Simulation summary

hydrogenated amorphous silicon, with 10% H (modelled as H12Si108), reaction Si-Si + HBr → Si-Br + H-Si of one molecule with one Si-Si bond, at one 2.35 Å bond picked as typical, with the attacked Si bonded to 4 Si, and the leaving Si to 4 Si at angles of 98°, 100° and 102° to the bond by PBE0-D3(BJ) on r2SCAN+rVV10 geometries (remark: a learned potential made the glass; the molecule splits at another bond first) => calculated zone-centre energy gap of the cell at the product geometry 2.24 eV